PBEsol gives HfZr3O8 (Pmm2) (remark: doubtful: it includes the strain energy of another functional's geometry) a heat of formation of -3.57 eV atom⁻¹.
LDA gives CuZnAlP2 (Pmmm) (constrained to the CuZnAlAs2 lattice) a N(E_F) of 0.462 states/eV per atom.
PBEsol gives Cs3Rb2Br2I3 (I4/mmm) (remark: without LO-TO splitting) a highest Γ-point phonon frequency of 87 cm⁻¹.
rVV10 predicts that VMoCl6 (P-31m) (-2% (10-10) biaxial strain) has a lattice parameter c of 5.724 Å, a ρ of 3.260 g cm⁻³, a mean NN distance of 2.400 Å, a smallest first-neighbour distance of vanadium of 2.391 Å, a longest center-to-vertex distance in the V coordination polyhedron of 2.399 Å and a lattice strain Δd/d_0 of the (10-10) planes of 1.130 %.
LDA (VWN) gives TiIrO4 (Cmmm) (+0.5% uniaxial strain parallel to [001]) a density of states within about 0.2 eV of the Fermi energy of 0.368 states/eV per atom.
PW91 gives NiCu2Be (P4/mmm) a density of states within about 0.2 eV of the Fermi energy of 0.279 states/eV per atom and an average v_F of 6.519 10⁵ m/s.
r2SCAN+rVV10 predicts that Co3NiSi8 (Pm-3m) (-4.5% (110) biaxial strain) has a density of states within about 0.4 eV of the Fermi energy of 0.245 states/eV per atom, a strain energy E_s of 65.25 meV per atom and a mean in-plane normal stress in the tension-positive convention of -20.66 GPa.
PBEsol predicts that AgAuCuBi (P3m1) has a density of states within about 0.2 eV of the Fermi energy of 0.413 states/eV per atom and an average v_F of 7.654 10⁵ m/s.